First-principles data

Q: What does r²SCAN give for the CsMn4AsS3(010) surface [Cmcm]?
A: The ionization potential (IP) is 2.95 eV.

Task: estimate the r²SCAN+rVV10 result for MgGa2TiO6 [P2/c].
Answer: E_form -2.71 eV/atom

Task: estimate the r²SCAN+U result for La3TiO6 [P-1].
Answer: theoretical lowest direct bandgap 0.86 eV

Q: What does PBEsol give for titanium vanadium ruthenium germanide (Ti2VRu6Ge3) [I4/mmm]?
A: The compression modulus is 256 GPa.

Q: What does r²SCAN give for Ho8Os6Ir18B5 [Pm-3m]?
A: The compression modulus is 245 GPa.

Task: estimate the r²SCAN result for lithium bismuth oxide (Li5BiO) [Cmme].
Answer: volumetric mass density 4.27 g/cm³, energy above the lowest-energy combination of other phases 42 meV atom⁻¹ and energy of cohesion 3.03 eV/atom

Task: estimate the r²SCAN result for PtAl4Ge5 [C2/m].
Answer: V/N 20.6 Å³ per atom

Q: What does r²SCAN give for SrGa2GeN4 [P31]?
A: The volumetric mass density is 5.78 g/cm³, the energy above the lowest-energy combination of other phases is 128 meV atom⁻¹ and the energy of cohesion is 4.38 eV/atom.

Task: estimate the LDA result for GeBO2 [C2] (compare: mixture).
Answer: volume in the local-density approximation 14.20 Å³ per atom and E_form calculated within the LDA -1.908 eV/atom

Q: What does G0W0 with the Bethe-Salpeter equation (from r²SCAN) give for magnesium tetraborate [Cmcm]?
A: The energy of the lowest-lying direct excitonic state at the G₀W₀+BSE level is 9.71 eV and the theoretical exciton binding energy Eb accounted for in the optical band gap is 0.82 eV.

Q: What does HSE06 give for BaSrLa4Re8O24 [Pm]?
A: The maximum magnetic moment on an individual atom is 1.20 μ_B and the saturation magnetisation μ_0M_s is 0.00 T.

Q: What does r²SCAN give for the W-Ru-Cd compound W3Ru3Cd [Pm]?
A: The E_form is 0.06 eV/atom.

Q: What does r²SCAN+U give for YCo(BO3)2 [C2]?
A: The theoretical band gap is 1.39 eV.

Q: What does r²SCAN+rVV10 give for LaSbTe3 [P4/nmm]?
A: The volumetric mass density is 6.49 g/cm³, the energy above the lowest-energy combination of other phases is 159 meV atom⁻¹, the energy of cohesion is 3.78 eV/atom and the electronic DOS g(EF) is 0.27 per eV per atom.

Q: What does r²SCAN give for BaPbLa2Ni2Ru2O12 [R-3] (remark: the magnetic order is undecided)?
A: The net magnetization is 0.15 μB/atom.

Q: What does r²SCAN give for cesium strontium yttrium arsenide (CsSrYAs2) [Cmc21] (NM calculation)?
A: The E_form is -1.17 eV/atom.